Simulation summary

Task: estimate the HSE06 ΔSCF on r2SCAN+rVV10 geometries result for a surface Zn atom (bonded to 4 O; 1.3 Å below the adsorbate-free surface's top heavy atom; one of 4 alike) beside reacted InMe3 (split into C2H6In (on O) and CH3 (on Zn)) on hydroxylated wurtzite ZnO(0001) with a bridging OH density of 5.6 × 10¹⁴ cm⁻² (surface coverage 0.92 nm⁻²) (remark: its lab check passed, but had no case like this; the slab has an unscreened polarization field; the slab's own field lowers the top's lines by roughly 0.2 eV against the substrate's; other products may be lower).
Answer: Zn 2p3/2 core-level shift with respect to the substrate line 0.50 eV

Task: estimate the PBEsol ΔSCF on r2SCAN+rVV10 geometries result for a surface Zn atom (bonded to 4 O, and to O of the adsorbate; 2.5 Å below the adsorbate-free surface's top heavy atom) beside reacted CO2 (turned into CHO3 (with OH from the slab, on In and Zn)) on amorphous InGaZnO4 surface at a coverage of 6.9 OH per nm² (surface coverage 0.86 nm⁻²) (remark: its lab check passed, but had no case like this; one small patch, and a learned potential made the glass; the surface is metastable, as it has a lower form; other products may be lower).
Answer: Zn 2p3/2 core-level shift with respect to the substrate line 0.15 eV